Computed values

Task: estimate the transition-state theory on rev-vdW-DF2//r2SCAN+rVV10 result for the reaction RuO4 → RuO3* + O* at a full inhibitor layer of diethyl sulfide (bound by Et2S → C2H5S* + C2H5*; 2.2 per nm²), less one molecule per cell, on TiN(100) (clean surface) (in-plane cell area 1.78 nm², pressure of the gas 10 Pa) (remark: not checked against measurements; from a constrained structure, not a true saddle; no saddle was found; with estimated vibrations).
Answer: log10 of the fraction of impinging molecules that react at 250 °C 0.0